Q: What does r²SCAN give for monoclinic AgCaO4V (P2_1/m, monoclinic)?
A: The ΔE_hull is 88 meV/atom, the atomization energy per atom is 5.32 eV/atom and the volumetric mass density is 3.59 g/cm3.